First-principles data

- HfZrBr4Cl4 [P2]: DFT-r2SCAN (remark: doubtful: it includes the strain energy of another functional's geometry) ΔE_mix vs. P2 HfZrCl₈ and P2 HfZrBr₈ 0.102 meV/atom